Computed values

## Rh (elemental rhodium) in Fm-3m, freestanding 1.21-nm-thick (110)-oriented thin film, 9 atomic planes, ordered array of 9.8 Cl adatoms per nm² on the upper surface
RPBE on rescaled r2SCAN geometries results
remark: functionals differ widely on its moments
max. site magnetic moment: 0.00 μB

## CoAl in Pm-3m, free-standing 1.26 nm diameter [111] nanowire, 54 atoms per repeat, as Al27Co27
r2SCAN on rescaled PBEsol geometries results
remark: functionals differ widely on its moments
max. site magnetic moment: 1.27 μB
algebraically smallest magnetic moment on any atom (largest moment defined as positive): -0.11 μB
net total of the atom-resolved magnetic moments (54-atom cell): 16.05 μB

## RuAl in Pm-3m, free-standing 0.63 nm thick (110) film, 3 atomic layers, with 7.9 O atoms/nm² adsorbed in an ordered layer on the top face
r²SCAN results
remark: magnetic here, unlike the bulk, perhaps spuriously; functionals differ widely on its moments
max. site magnetic moment: 0.61 μB
algebraically smallest magnetic moment on any atom (largest moment defined as positive): -0.13 μB
net total of the atom-resolved magnetic moments (7-atom cell): 0.90 μB

## TiC in Fm-3m, cleavage on the (111) plane, cut between atomic planes 1.25 Å apart, with C outermost on one side and Ti on the other
r²SCAN results
remark: r2SCAN probably overstates the clean faces' magnetism
maximum local magnetic moment at a rigid opening of 1.05 Å: 0.29 μB
maximum local magnetic moment at a rigid opening of 1.4 Å: 0.51 μB
maximum local magnetic moment at a rigid opening of 1.9 Å: 0.71 μB
maximum local magnetic moment at a rigid opening of 2.6 Å: 0.86 μB
maximum local magnetic moment at a rigid opening of 3.6 Å: 0.87 μB
max. atomic magnetic moment (rigid cleavage, fully separated): 0.85 μB

## TaAs (tantalum monoarsenide) in I41md, isolated [100] wire in vacuum, 1.64 nm in diameter,, Ta21As21 per period, 42 atoms in total
r²SCAN results
remark: partly reconstructed from the ideal cut; magnetic here, unlike the bulk, perhaps spuriously; functionals differ widely on its moments; its moments gain little, and may vanish with more k-points
max. site magnetic moment: 0.17 μB
algebraically smallest magnetic moment on any atom (largest moment defined as positive): -0.05 μB
net total of the atom-resolved magnetic moments (42-atom cell): 0.43 μB

## TaN (tantalum(III) nitride) in P-6m2, isolated [2-1-10] wire in vacuum, 0.61 nm in diameter,, Ta4N4 per period, 8 atoms in total
r²SCAN results
remark: magnetic here, unlike the bulk, perhaps spuriously
max. site magnetic moment: 0.35 μB
algebraically smallest magnetic moment on any atom (largest moment defined as positive): -0.35 μB
net total of the atom-resolved magnetic moments (8-atom cell): 0.00 μB

## Co (cobalt metal) in P63/mmc, freestanding 1.39-nm-thick (0001)-oriented thin film, 7 ML thick
r2SCAN on rescaled PBEsol geometries results
max. site magnetic moment: 1.89 μB
algebraically smallest magnetic moment on any atom (largest moment defined as positive): 1.81 μB
net total of the atom-resolved magnetic moments (7-atom cell): 12.85 μB

## MoP in P-6m2, free-standing 0.8 nm thick (0001) film, 5 atomic layers, both faces Mo-terminated, with 5.5 H atoms/nm² adsorbed in an ordered layer on the top face
PBEsol on rescaled r2SCAN geometries results
remark: functionals differ widely on its moments
max. site magnetic moment: 0.00 μB

## Ru in P63/mmc, free-standing 1.17 nm thick (10-10) film, 10 atomic layers, both faces Ru-terminated and cut 0.78 Å above the next layer
r²SCAN results
remark: magnetic here, unlike the bulk, perhaps spuriously; functionals differ widely on its moments
max. site magnetic moment: 0.48 μB
algebraically smallest magnetic moment on any atom (largest moment defined as positive): -0.02 μB
net total of the atom-resolved magnetic moments (10-atom cell): 1.08 μB

## TiN (titanium(III) nitride) in Fm-3m, freestanding 0.37-nm-thick (111)-oriented thin film, 3-layer slab, Ti-terminated on both sides
RPBE on rescaled r2SCAN geometries results
max. site magnetic moment: 0.45 μB
algebraically smallest magnetic moment on any atom (largest moment defined as positive): -0.45 μB
net total of the atom-resolved magnetic moments (3-atom cell): 0.00 μB

## Ta (elemental tantalum) in Im-3m, isolated [100] wire in vacuum, 0.79 nm in diameter,, 9-atom repeat unit
r²SCAN results
remark: magnetic here, unlike the bulk, perhaps spuriously; functionals differ widely on its moments; its moments gain little, and may vanish with more k-points
max. site magnetic moment: 0.17 μB
algebraically smallest magnetic moment on any atom (largest moment defined as positive): -0.01 μB
net total of the atom-resolved magnetic moments (9-atom cell): 0.49 μB

## Cu (copper) in Fm-3m, freestanding 1.86-nm-thick (111)-oriented thin film, 9 atomic planes, ordered array of 9 O adatoms per nm² on the upper surface
PBEsol on rescaled r2SCAN geometries results
remark: functionals differ widely on its moments
max. site magnetic moment: 0.00 μB